According to PET-OMAD-S (machine-learned potential), Co2IrSi3 (P4/mmm, tetragonal) has a lowest optical phonon at the zone centre (negative if imaginary) of 51.48 cm⁻¹.